Simulation summary

With r2SCAN meta-GGA, we obtain for Cd substituting for Ga in NaGaGeO4 (space group I-4) (1 in 5) an energy of substitution of 4.7 eV. Calculations on a (110) slab of Ti-V-Ir compound TiV2Ir (space group #40) (9.8 Å thick film) with HSE06 hybrid DFT yield a calculated energy band gap of 0.0 eV. With TM, we obtain for a two-dimensional (2D) nanosheet of CuClI (space group #12) (1 layer thick) (remark: doubtful) a vacuum work function of 5.6 eV. With HSE06 hybrid DFT, we obtain for the (010) surface of Cs2Cu2SSe (space group Amm2) (5.4 Å film) a calculated energy band gap of 2.2 eV. Calculations on a (100) slab of Y-Hf-Ga compound Y2HfGa2 (space group #127) (18.2 Å thick film) with DFT-LDA yield a mean density of states in a window of roughly ±0.2 eV centred on E_F of 1.105 states/eV per atom. With WC, we obtain for a (110) slab of Ta-Cu-Al compound TaCu2Al (space group #99) (6.0 Å thick film) a vacuum work function of 4.1 eV. Calculations on Ag3PS3 (space group #161) with GGA-PBEsol yield a directionally averaged hole effective mass (harmonic mean) of 0.520 m₀ and a highest phonon frequency at q = 0 for the cell used in the calculation of 423.3 cm-1. Calculations on the scandium titanium tin nitride Sc2TiSnN (space group #123) with r2SCAN meta-GGA yield a lattice parameter along the a axis of 4.496 Å and a c of 4.115 Å. With GGA-PBEsol, we obtain for the (001) surface of CdZrF6 (space group Fm-3m) (8.4 Å film) an ionization potential (IP) of 9.9 eV. Calculations on the calcium lead titanium oxide CaPbTi2O6 (space group #38) with GGA-PBEsol yield a calculated largest energy gap near the Fermi level of 2.218 eV and a calculated energy of the lowest unoccupied state relative to the highest occupied state of 2.218 eV. Calculations on a neutral strontium monovacancy in strontium lead selenide Sr4PbSe5 (space group #87) (supercell of 30 atoms) with r²SCAN+SOC yield a calculated largest energy gap near the Fermi level of 1.715 eV and a calculated energy of the lowest unoccupied state relative to the highest occupied state of 0.227 eV. Calculations on Pd substituting for Pt in Pt2B (space group P63/mmc) (1 in 16) with r²SCAN+SOC yield an energy of substitution of -0.1 eV.